Calculated properties

When the YTaN₂O(110) surface [Pmc2₁] (film thickness 9.4 Å) is calculated with PBEsol, the E_vac − E_CBM is 3.5 eV.

When the (11-20) surface of HgGe2S2 [R-3m] (5.4 Å film) is calculated with HSE06, the E_vac − E_CBM is 4.0 eV.

We ran HISS on a (100) film of Rb2AuCuTe2 (about 8 Å thick (on the ordered crystal's own axes), with Cs for the outermost Rb) and found that its E_vac − E_CBM is 1.6 eV.

When the Sn₂Si₇C(112̄0) surface [R3m] (film thickness 3.8 Å) is calculated with HSE06, the E_vac − E_CBM is 4.6 eV.

We ran rVV10 on an isolated sheet of Ta₂WMoO₁₁ [R3m] (N = 2 layers) (remark: doubtful) and found that its E_vac − E_CBM is 6.3 eV.

When the Ga₄SiO₈(001) surface [C2/m] (film thickness 15.1 Å) is calculated with r2SCAN+D3(BJ), the E_vac − E_CBM is 5.1 eV.

When the CdZn₂O₃(010) surface [Cc] (film thickness 10.1 Å) is calculated with HSE06, the E_vac − E_CBM is 4.2 eV.

When the Li₂O(100) surface [P4₂/mnm] (film thickness 10.7 Å) is calculated with r²SCAN, the E_vac − E_CBM is 0.8 eV.

When the AcOBr(101) surface [P4/nmm] (film thickness 11.1 Å) is calculated with HSE12s, the E_vac − E_CBM is 1.0 eV.

When a sheet of ZrSe2Br2 [P-1] (2 layers) is calculated with HSE06+D3, the E_vac − E_CBM is 4.2 eV.

We ran PBEsol on the RbMoTeO₆(112̄0) surface [P312] (film thickness 10.7 Å) and found that its E_vac − E_CBM is 4.8 eV.

We ran BLYP on the ordered Ga₀.₆Al₀.₄P₀.₈Sb₀.₂(100) surface [Imm2] (film thickness 7.9 Å) and found that its E_vac − E_CBM is 3.6 eV.

When the BaAgSF(100) surface [P4/nmm] (film thickness 16.8 Å) is calculated with r²SCAN, the E_vac − E_CBM is 2.3 eV.

When a (100)-oriented slab of Na₃H₂I (thickness t ≈ 9 Å (ordered-cell indices)) is calculated with PBEsol, the E_vac − E_CBM is 1.2 eV.

We ran LDA on the Ag₂ZnSiO₄(100) surface [I4̄] (film thickness 9.9 Å) and found that its E_vac − E_CBM is 5.6 eV.

When a sheet of TiMo4S8Se2 [Cm] (1 layer) is calculated with HSE03 (remark: doubtful), the E_vac − E_CBM is 5.8 eV.

We ran r2SCAN+rVV10 on the TiTaO₄(001) surface [P2/c] (film thickness 10.0 Å) and found that its E_vac − E_CBM is 3.7 eV.

When an isolated sheet of ordered W₀.₆Mo₀.₄S₂ is calculated with HSE12s, the E_vac − E_CBM is 4.1 eV.

We ran r2SCAN+D3(BJ) on an isolated sheet of ordered ScOCl₀.₅Br₀.₅ [Pmm2] (N = 3 layers) (remark: doubtful) and found that its E_vac − E_CBM is 4.2 eV.

We ran HSE06 on the InAlBP₃(010) surface [Imm2] (film thickness 3.7 Å) and found that its E_vac − E_CBM is 3.6 eV.

When the BaZrPd₂Sb₂(112̄0) surface [P3̄m1] (film thickness 9.1 Å) is calculated with HSE06, the E_vac − E_CBM is 3.4 eV.

We ran LDA on the (110) surface of CdSn4Se5 [I4/m] (13.2 Å film) and found that its E_vac − E_CBM is 4.1 eV.

When an isolated sheet of ordered Hf₀.₈Zr₀.₂Se₁.₆Te₀.₄ [Cm] (number of layers: 1) is calculated with r2SCAN+D3(BJ), the E_vac − E_CBM is 5.0 eV.

We ran HSEsol on the ordered In₀.₈Ga₀.₂P₀.₆As₀.₄(100) surface [Imm2] (film thickness 6.2 Å) and found that its E_vac − E_CBM is 4.5 eV.

We ran r²SCAN on the BeZn₃Se₄(112̄0) surface [R3m] (film thickness 5.8 Å) and found that its E_vac − E_CBM is 3.6 eV.

When a (11-20) film of LiBr (about 8 Å thick) is calculated with MS2, the E_vac − E_CBM is 1.7 eV.

We ran r²SCAN on the SnHg₃Se₄(010) surface [Pmn2₁] (film thickness 15.0 Å) and found that its E_vac − E_CBM is 3.9 eV.

We ran rMGGAC on a sheet of CrS2 [R3m] (1 layer) and found that its E_vac − E_CBM is 5.3 eV.

When the (11-20) surface of GaAl3BAs5 [R3m] (7.8 Å film) is calculated with r²SCAN, the E_vac − E_CBM is 4.2 eV.

When an isolated sheet of ordered ScSbSe₁.₅Te₁.₅ [Cm] (N = 2 layers) is calculated with HSEsol+SOC (remark: doubtful), the E_vac − E_CBM is 4.2 eV.

We ran r2SCAN-L on the Ga₂SSeTe(010) surface [Cc] (film thickness 10.3 Å) and found that its E_vac − E_CBM is 4.2 eV.

When the (10-10) surface of In6N3PAs2 [P31m] (5.8 Å film) is calculated with PBEsol, the E_vac − E_CBM is 4.6 eV.